| Formula | Symmetry | System | Method | Result |
|---|---|---|---|---|
| bismuth(III) phosphate (BiPO4) | P21/m | - | DFT-HSE06 | theoretical minimum direct band gap 5.58 eV |
| Cu/Pd(100) grown at −2% strain, 284 K and 0.001 ML s⁻¹ | - | - | PBE barriers and bonds in kinetic Monte Carlo | common logarithm of the number of islands per square centimeter 12.88; bare area fraction of the seed at θ = 1 ML 0.656 % |
| Li3Sr3Al2P2 | R3m | - | DFT-r2SCAN | total magnetic moment per atom 0.06 μB/atom |
| CaLaRh2Ge2 | P4/nmm | - | DFT-r2SCAN | formation enthalpy -0.87 eV per atom |
| ZnNiSb2F16 | P21/c | - | r²SCAN+rVV10 | average volume per atom 13.0 Å³/atom |
| Hf6Ti5N12 | R-3m | - | DFT-r2SCAN | formation enthalpy -1.78 eV per atom |
| Heusler Au2ZrIn | - | (111) surface | r²SCAN+rVV10 | surface energy per unit area 1.29 J/m^2 |
| ErOsSi | Pnma | - | DFT-r2SCAN | crystal density 12.22 g cm⁻³; ΔE vs. competing phases 9 meV per atom; electronic density of states at the Fermi level N(EF) 0.82 per eV per atom |